Computed values

We ran DFT-PBEsol on AgTaAs2 (R-3m) and found that its volume per atom is 18.1 Å³ per atom.
We ran DFT-PBE on InGaAs2 (P4/mmm) and found that its volume per atom is 22.4 Å³ per atom.